Calculated properties

Within HSE06 hybrid DFT, Si substituting for C close to the interface between SiO₂ and 4H-SiC(112̄0) (4H-SiC region, 2.0 Å from interface no. 2, 4 Si in the site's first coordination shell) (remark: one site in one model; a metastable level; includes a wider rearrangement of the stack; not converged with the cell's size; its depth differs with its charge; this method missed its lab check) is found to have a +2/+1 trap level above the valence band edge of 4H-SiC of 1.30 eV, a depth of the +2/+1 charge transition level below the conduction band edge of 4H-SiC of 1.83 eV, an E(+2/+1) − EV, with EV of amorphous SiO₂ of 3.42 eV and an E_CBM(a-SiO₂) − ε(+2/+1) of 4.05 eV.